Computed values

Sr2Pd6ZnSi [C2/m] by r2SCAN meta-GGA => formation energy -0.6 eV/atom
Na$_{4}$Ga$_{3}$Ge$_{3}$O$_{12}$I sodalite by r2SCAN meta-GGA => electron density of states mass 0.42 m_e, effective density of conduction states at 300 K 6.9e+18 per cm³, distance to the next conduction band 1.70 eV, hole density of states mass 39 m_e, effective density of valence states at 300 K 6.1e+21 per cm³, distance to the next valence band 0.00 eV
La4CoO8 [C2/c] by r²SCAN+U => electrons per atom (filled shells, La 5d) 1.1, band centre from the valence band top (filled shells, La 5d) -2.36 eV, electrons per atom (filled shells, La 4f) 0.2, band centre from the valence band top (filled shells, La 4f) -1.52 eV, electrons per atom (filled shells, Co 3d) 6.9, band centre from the valence band top (filled shells, Co 3d) -3.44 eV
Pr$_{4}$O$_{4}$(AsO$_{4}$)Br [No. 84] by r2SCAN meta-GGA => field gradient Vzz (As) 3.48 ×10²¹ V/m², field gradient's asymmetry (As) 0.72, quadrupole coupling size (As) 26.2 MHz, highest NQR line (As) 14.2 MHz, field gradient Vzz (Br) -9.38 ×10²¹ V/m², field gradient's asymmetry (Br) 0.15